Crystal & Space group & System & Method & Work function φ [eV] \\
\hline
monoclinic intermetallic TaRh (001) surface & P2/m & 11.3 Å thick layer & r²SCAN & 4.47 \\
zircon-type ytterbium orthovanadate (110) surface & - & 9.9 Å thick layer & GGA-PBEsol & 7.21 \\
tetragonal strontium scandium arsenide (SrScAs) & I4/mmm & (100) slab, 6.6 Å thick layer & r²SCAN & 3.01 \\
CaZn2AlSi & Imm2 & (010) surface, 12.3 Å film & r2SCAN+D3(BJ) & 3.83 \\